Simulation summary

crystal	space group	method	atomic volume [Å^3/atom]
Th₂CTe	R3̄m	vdW-DF3-opt2	24.5
Rb₂CaSnF₆	R3̄	r²SCAN	18.8
BaAlGe	P6̄m2	rev-vdW-DF2	28.1
NbZn2Al	P4/mmm	r²SCAN	15.0